Simulation summary

formula & space group & case & functional & remark & calculated band gap [eV] & experiment \\
\hline
Sc3AlN4 & I4/mmm & - & PBE0 & - & 2.07 & - \\
K3TaNb2O9 & P4/mmm & +3.38% shear strain between [001] and [110] & HSE06@PBE & doubtful: the step to a band edge, which was taken from another method's bands, may not hold here & 3.41 & - \\
Cs$_6$OBr$_4$ & R$\bar{3}$c, rhombohedral & - & HSE06+D3(BJ) & - & 2.90 & - \\
zinc-blende GaAs & F-43m & - & B3LYP & - & 1.49 & band gap 1.43 eV (bulk) \\
cubic perovskite CsPbF$_3$ & - & +1% [111] uniaxial strain, lateral dimensions fixed & PBE+D3(BJ) & - & 2.84 & - \\
ScAlO$_3$ & R32, rhombohedral & - & optB88-vdW & - & 4.37 & - \\
CoPt$_2$Si$_6$ & Immm, orthorhombic & with the lattice vectors of CoNi$_2$Si$_6$ & DFT (LDA) & - & 0.00 & - \\
Zr$_3$Te$_2$S & R32, rhombohedral & (0001) biaxial strain, ε = +0.8% & BLYP & - & 0.00 & - \\
BN & Fmm2, orthorhombic & (010) biaxial strain, ε = +0.75% & GW (G0W0 from PBE) & - & 4.86 & unstrained BN (hexagonal, P63/mmc): band gap 5.95 eV (single crystal, direct) \\
Sn3Ge2SiN8 & C2/m & +2% uniaxial strain along [001] & DFT-PBEsol & - & 0.94 & - \\
Mg$_3$ZnO$_4$ & Pmm2, orthorhombic & (010) biaxial strain, ε = -0.75% & HSE06@PBE & - & 3.73 & - \\
WMoO$_6$ & - & 2D slab, +3% in-plane biaxial strain & DFT-HSE06 & - & 0.95 & - \\
wurtzite AlN & P6$_3$mc, hexagonal & - & DFT-r2SCAN & - & 4.94 & band gap 6.2 eV (wurtzite, 300 K, direct) \\
YNbB$_4$ & Pmmm, orthorhombic & - & DFT-PBE & - & 0.00 & - \\
beta-Si$_3$N$_4$ & P6$_3$/m, hexagonal & input structure in space group P63/m & HSE06@PBE & - & 5.78 & Si3N4 (amorphous): band gap 5.0 eV (stoichiometric) \\
Ge3HfTi2O9 & P4mm & - & DFT-HSE06 & doubtful: the step to a band edge, which was taken from another method's bands, may not hold here & 2.69 & - \\